stannous sulfide (SnS) (space group P-1) by r²SCAN+rVV10 and r²SCAN -> averaged LO-phonon energy E_LO 29 meV
SrZn₂As₂ (space group P-3m1) by r2SCAN -> averaged LO-phonon energy E_LO 27 meV
BaLaCuS₃ (space group Pnma) by r2SCAN -> averaged LO-phonon energy E_LO 31 meV
Cu₂SiS₃ (space group Cmc2₁) by r2SCAN -> averaged LO-phonon energy E_LO 51 meV
gallium(III) arsenate (GaAsO₄) (space group C222₁) by r2SCAN -> averaged LO-phonon energy E_LO 64 meV
YNb₃S₆ (space group P6₃/mcm) by r2SCAN -> averaged LO-phonon energy E_LO 26 meV
half-Heusler ZrIrSb by r2SCAN -> averaged LO-phonon energy E_LO 27 meV
Pd(O2)F2 (space group P-1) by r²SCAN+rVV10 and r²SCAN -> averaged LO-phonon energy E_LO 59 meV
AsS₂ (space group P-1) by r²SCAN+rVV10 and r²SCAN -> averaged LO-phonon energy E_LO 28 meV
Cd₂TeS (space group R3m) by r²SCAN+rVV10 and r²SCAN -> averaged LO-phonon energy E_LO 28 meV
Zn₇P₁₀ (space group Fdd2) by r2SCAN -> averaged LO-phonon energy E_LO 20 meV
Sc₂Se₂S (space group C2/m) by r2SCAN -> averaged LO-phonon energy E_LO 39 meV